We ran LDA on the (0001) hexagonal SnTi$_{3}$ surface (slab thickness = 7.0 Å) and found that its density of states within about 0.2 eV of the Fermi level is 1.960 states/eV per atom.